HISS predicts that a regular Si-Si bond with added H and F near the interface of SiO2 on Si(001) (model 3) (1.6 Å into the Si from interface 1) (remark: one site in one model; the passivant doesn't stay bonded at the defect; the defect moves or rebonds away from this site; not checked against measurements) has an E_b relative to isolated H and F atoms (positive if bound), charge state q = +2 before and after binding of 6.99 eV.